First-principles data

Ba₂SSe₃SnSr [No. 6] | HSE06 (remark: without LO-TO splitting) | highest-frequency Γ mode without LO–TO splitting: 198 cm^-1
2H-aluminium nitride, -1.6% biaxial strain in the (11-20) plane | HSE06+BSE | 589 nm refractive index with excitonic contributions included: 2.197; vs expt.: unstrained AlN (P63mc): refractive index = 2.2
Zr2N2S [P-3m1], -0.8% uniaxial strain along [0001] | PBEsol | total energy per atom referenced to zero strain: 0.628 meV atom⁻¹ | σ (uniaxial, tension positive): -1.706 GPa
Br₂CaH₄O₂ [No. 12] | PBEsol | crystal density: 2.344 g/cm³ | average nearest-neighbor distance: 1.422 Å | lattice parameter along the a axis: 9.701 Å | lattice parameter b: 9.049 Å | lattice parameter c: 4.223 Å | β (conventional cell): 115.6 deg